DFT results

compound	space group	system	theory	result
ordered GeSe<sub>0.25</sub>Te<sub>0.75</sub>	Pmc2<sub>1</sub>, no. 26	+1.5% isotropic strain within the (001) plane	evGW0@r2SCAN	calculated smallest direct gap 0.630 eV
BeHg3S4	R3m	-	PET-OMAD-S (machine-learned potential)	bulk modulus K 61 GPa